Computed values

* ordered Sc0.4In0.2Al0.4N (C2/m, #12): DFT-HSE06 calculated direct band gap 3.223 eV
* half-Heusler ZrNiGe (F-43m, #216), +3% biaxial strain in the (001) plane: DD-RSH-CAM calculated direct band gap 0.804 eV
* Rb2Cu2OSe (Amm2, #38): DFT-HSE06 calculated direct band gap 2.318 eV
* half-Heusler TiPtGe (F-43m, #216), +1.6% biaxial strain in the (001) plane, other dimensions held: DFT-HSE06 calculated direct band gap 2.494 eV, E(ε) − E(0) 10.61 meV/atom, mean biaxial stress (tension positive) 5.581 GPa